Computed values

Compound & Symmetry & System & Theory & Remark & Result \\
\hline
LuGa4N5 & I4/m & - & PET-OMAD-S+D3(BJ) (machine-learned potential) & - & frequency of the lowest Γ-point optical mode (negative values denote imaginary frequencies) -118.0 cm^-1 \\
AlBAs2 & P-4m2 & -1% biaxial strain in the (100) plane & WC & - & V/N 17.7 Å³/atom \\
InGa6P7 & Imm2 & +2.4% biaxial strain in the (001) plane & B1WC & - & theoretical lowest direct bandgap 2.087 eV \\
BAl2InN3P & Amm2 & - & PBEsol+D3(BJ) & - & theoretical energy gap 0.21 eV \\
RuPt5Al6 & C2/m & - & DFT (PBEsol) & doubtful: it relaxed to a cell whose proportions differ from the given one's by over 8% & V/N 14.1 Å³/atom \\
MgCuO2 & Cmme & - & r²SCAN+rVV10 & - & ΔHf -1.86 eV/atom \\
SbBiTeSe2 & Cm & - & rVV10 & doubtful & electron band mass 0.12 mₑ \\
ordered Si0.5Ge0.5 & R-3m & +3% biaxial strain in the (11-20) plane, other dimensions held & Tersoff (force field) & - & frequency of the lowest Γ-point optical mode (negative values denote imaginary frequencies) 83.28 cm^-1 \\